When La2GeBr2 in P-3m1, trigonal (+2.25% shear strain between [1-100] and [11-20]) is calculated with rev-vdW-DF2 (remark: doubtful: the gap is so narrow that the bands may be inverted), the mean electron effective mass is 0.27 m_e.

When a two-dimensional (2D) nanosheet of In2SeS is calculated with DFT-PBEsol (remark: doubtful), the ionization energy is 6.1 eV.

When Ga3BN3As in Cm (at 9 GPa) is calculated with DFT-HSE06, the computed band gap is 0.0 eV.

When RuNiAu5Al in Pmm2, orthorhombic (on the lattice of RuNiCu5Al) is calculated with DFT-r2SCAN, the reflectance at 589 nm is 60.97 %, the refractive index at 589 nm is 2.766, the extinction coefficient at 589 nm is 3.763, the refractive index at 193 nm is 1.777 and the extinction coefficient at 193 nm is 1.545.

We ran DFT-PBEsol on Cd2SnSeTe2 in Immm and found that its formation energy is -0.3 eV/atom.

When MgVO3 in Cmcm, orthorhombic is calculated with DFT-HSE06, the computed band gap is 4.1 eV.

When ZnGaSnBi3 in Imm2, orthorhombic is calculated with PET-OMAD-S (machine-learned potential), the shear modulus (Hill average) is 13.78 GPa, the Young's modulus (Hill average) is 37.02 GPa, the Poisson's ratio (Hill average) is 0.343, the longitudinal speed of sound in a polycrystal is 2.808 km/s, the transverse speed of sound in a polycrystal is 1.372 km/s and the elastic Debye temperature is 142.6 K.

We ran SevenNet-l3i5+D3(BJ) (machine-learned potential) on zirconium orthogermanate in I-4m2, tetragonal and found that its formation energy is -2.4 eV/atom.

When Sb6TeO12 in R-3, rhombohedral is calculated with DFT-PBEsol, the volume is 16 Å³/atom.

When NbTi2S2Se4 in P3m1 is calculated with r2SCAN+D3(BJ), the density is 4.838 g/cm³, the mean distance to the nearest neighbour is 2.531 Å, the lattice constant a is 3.424 Å, the lattice constant c is 19.22 Å and the mean distance from the Nb site to its 6 nearest neighbours is 2.495 Å.

We ran rev-vdW-DF2 on BaPd2Ga in R-3m, rhombohedral and found that its density of states within about 0.2 eV of the Fermi level is 0.478 states/eV per atom and its mean Fermi velocity is 5.147 10⁵ m/s.

When Mg2CdZnS4 in Cm, monoclinic is calculated with DFT-PBEsol, the mean electron effective mass is 0.19 m_e.